Within HSE06 on r2SCAN geometries, an In atom (neighbours O at 2.05, 2.13, 2.14, 2.20, 2.24 and 2.64 Å; nearest metal Ga at 2.82 Å; 4.5 Å from the defect) at an O vacancy (charge +1; the missing O was bonded to 1 Ga and 2 Zn; nearest metals Ga at 1.5 Å, Zn at 2.0 Å, Zn at 2.0 Å, Ga at 2.9 Å and Ga at 3.0 Å) in melt-quenched amorphous InGaZnO4 (quench rate 3 K/ps) (remark: not checked against measurements; a learned potential made the glass; this method's Ga and In couplings were 30 to 70% too small in two measured radicals; the isotropic part lacks core polarization; this form is never the stable one in HSE06) is found to have an isotropic ¹¹⁵In hyperfine coupling of 61.4 MHz, a principal ¹¹⁵In hyperfine value (smallest in size) of 59.5 MHz, a principal ¹¹⁵In hyperfine value (middle in size) of 59.6 MHz and a principal ¹¹⁵In hyperfine value (largest in size) of 65.0 MHz.